Calculated properties

With HSE06, we obtain for the (Ta<sub>Hf</sub> + Sr<sub>Hf</sub>) complex in monoclinic HfO<sub>2</sub> (P2<sub>1</sub>/c) (charge 0, spin 1/2, about C1 symmetry, nucleus: Hf with 7 O at 2.03 to 2.23 Å, 3.09 Å from the atom with the most spin) (remark: the isotropic part lacks core polarization) a ¹⁷⁷Hf Fermi contact hyperfine interaction of -7.11 MHz and a ¹⁷⁷Hf dipolar HFC A<sub>dip</sub> (A∥ = A<sub>iso</sub> + 2A_dip) of -0.33 MHz.